Computed values

We ran r2SCAN+D3(BJ)-ATM on tetragonal Ir4 Nb3 Zn1 in P4/mmm and found that its E_form is -0.52 eV per atom.